Calculated properties

Formula & Case & Method & Remark & C_Q (e²qQ/h) of ¹⁷O [MHz] & EFG asymmetry parameter η \\
\hline
amorphous InGaZnO4 & O atom (bonded to 1 Ga and 2 Zn; 2.92 Å from the defect) at interstitial H (charge -1; as H on metal; nearest metals Zn at 1.7 Å, Zn at 1.7 Å, Ga at 2.8 Å, Zn at 3.4 Å and Ga at 3.5 Å) & r2SCAN & such values missed their lab check; a learned potential made the glass; usually not the lowest form at this charge; includes a lasting rearrangement of the glass & 2.64 & 0.11 \\